| compound | space group | system | method | remark | density of states within about 0.2 eV of the Fermi level [states/eV per atom] |
|---|---|---|---|---|---|
| InBi | #129 | (100)-oriented surface, slab thickness = 5.0 Å | PW91 | doubtful | 0.236 |
| Ti₅CN₄ | #71 | - | DFT (PBE) | - | 0.381 |